Simulation summary

## NiGeO3 (space group #148)
DFT (r2SCAN) results
ΔHf: -1.57 eV atom⁻¹

## Ca4Ga2Al (space group #166), (10-11) face, slab thickness = 8.7 Å
DFT (PBEsol) results
γ_surf: 0.88 J/m2

## LiPoO2Br (space group #11), (010) face, slab thickness = 6.1 Å
DFT (r2SCAN) results
γ_surf: 0.46 J/m2

## MgNb4O10 (space group #1), Zr_Nb center (site 4 of 4), 1 out of 8
hybrid DFT (HSE06) results
remark: doubtful: it includes the strain energy of another functional's geometry
substitutional energy: -1.98 eV

## Ba3Ru4Ga4 (space group #121), V_Ru[0] center, 33 atoms/cell
DFT (r2SCAN) results
calculated occupied-unoccupied gap: 0.000 eV

## TiMo7 (space group #123), Nb_Mo center (site 2 of 4), 1 out of 28
BEEF-vdW results
D(E) averaged from about 0.4 eV below to about 0.4 eV above EF: 0.606 states/eV per atom

## NbW3S4Se4 (space group #187), W_Se[0] center (site 2 of 2), 36 atoms/cell
rev-vdW-DF2 results
D(E) averaged from about 0.4 eV below to about 0.4 eV above EF: 0.325 states/eV per atom

## CaOCl (space group #12), two-dimensional structure, 1-layer-thick film
r2SCAN+D3(BJ) results
mh* (harmonic average over directions): 1.736 m_0

## MgSiPAs, slab model of the (010) surface, ~8 Å thick ({110} of the parent tetragonal lattice), outermost As replaced by Sb
DFT (r2SCAN) results
VBM depth below vacuum: 5.25 eV

## MgCdI4 (space group #10), two-dimensional structure, 2-layer slab
DFT-LDA results
energy of cleavage: 0.18 J/m2

## IrPdNi4Ge4Si2 (space group #107)
MACE-MPA-0 (machine-learned potential) results
K0: 126 GPa

## Ba2CuO3 (space group Immm)
DFT (r2SCAN) results
D(E) averaged from about 0.4 eV below to about 0.4 eV above EF: 0.121 states/eV per atom

## MnRh2Sb (space group #139)
hybrid DFT (HSE06) results
remark: doubtful: it includes the strain energy of another functional's geometry
ΔHf: -0.71 eV atom⁻¹

## MgPd9Cu2 (space group #123), V_Pd[0] center (site 4 of 4), 48-atom supercell, elemental reference states
DFT (PBEsol) results
defect formation enthalpy ΔHf: 1.49 eV

## Mg3Ir2Ag (space group P4/mmm), (110) surface, 4.5 Å film
r2SCAN+rVV10 results
remark: doubtful
D(E) averaged from about 0.2 eV below to about 0.2 eV above EF: 0.772 states/eV per atom

## HfPtNi4 (space group #216), Co_Pt center, 1 out of 4
DFT (r2SCAN) results
remark: doubtful: the cells may be in different spin or electronic states, so their differences needn't come from the stated change
substitutional energy: 1.14 eV

## Pd8AuIn2 (space group #12), (110) face, slab thickness = 7.7 Å
r2SCAN+SOC results
work function: 4.60 eV

## Sc2CuAgO4 (space group P2/m)
hybrid DFT (HSE06) results
mass density: 5.033 g/cc
mean nearest-neighbor separation: 1.987 angstrom
average distance between Cu and its 2 nearest neighbours: 1.877 angstrom
average distance between Ag and its 2 nearest neighbours: 2.032 angstrom

## InAl3B4As8 (space group #8), C_As center (site 7 of 8), 1 out of 24
DFT (r2SCAN) results
unit-cell edge length a: 6.379 angstrom
unit-cell edge length b: 3.683 angstrom
cell length c: 24.96 angstrom
⟨dNN⟩ at the dopant site: 1.566 angstrom
relative change in volume per atom: -3.173 %

## Zr2In9 (space group #164), Nb_Zr center, 1 out of 6
hybrid DFT (HSE06) results
substitutional energy: 1.40 eV

## Al5As4Sb (space group Cm), Ge substituting for As (site 2 of 2), 1 in 12
DFT-LDA results
remark: doubtful: it includes the strain energy of another functional's geometry
substitutional energy: 1.67 eV

## CsKZnSn (space group #40), V_Cs[0] center, 32-atom supercell, elemental reference states
DFT (r2SCAN) results
defect formation enthalpy ΔHf: 1.04 eV

## Sc2Co2Si (space group C2/c)
hybrid DFT (HSE06) results
remark: doubtful: it includes the strain energy of another functional's geometry
ΔHf: -0.37 eV atom⁻¹

## CaRuO4 (space group #141), Ir_Ru center, 1 out of 8
r2SCAN+rVV10 results
calculated max. energy gap near EF: 0.851 eV
calculated occupied-unoccupied gap: 0.851 eV

## Pt5S2Se6Te2 (space group Cm), neutral Pt vacancy (next to 4 Se and 2 Te), 30-atom cell, from the pure elements
rVV10 results
defect formation enthalpy ΔHf: 2.27 eV

## Hf2ZrN (space group #52)
DFT (r2SCAN) results
calculated band gap: 0.00 eV

## RhNi4 (space group #139), (101) face, slab thickness = 10.0 Å
DFT (r2SCAN) results
mean nearest-neighbor separation: 2.427 angstrom
slab thickness between the outermost nuclei: 9.202 angstrom
minimum atomic pair distance r_min: 2.367 angstrom

## ThCr2Si2-type BaRh2As2 (space group #139), (101) face, slab thickness = 11.5 Å
DFT (r2SCAN) results
calculated band gap: 0.00 eV

## MgGa (space group #63)
DFT (PBEsol) results
D(E) averaged from about 0.4 eV below to about 0.4 eV above EF: 0.300 states/eV per atom

## CdMn2Br6, V_Mn[0] center in a sheet, 36-atom supercell, elemental reference states
DFT (r2SCAN) results
remark: doubtful: it includes the strain energy of another functional's geometry
defect formation enthalpy ΔHf: 4.18 eV

## HfZr2Pd (space group #123), Ni_Pd center, 1 out of 8
hybrid DFT (HSE06) results
D(E) averaged from about 0.4 eV below to about 0.4 eV above EF: 0.795 states/eV per atom

## BaAuIn2Si (space group #107), (100) face, slab thickness = 9.2 Å
DFT (r2SCAN) results
γ_surf: 0.69 J/m2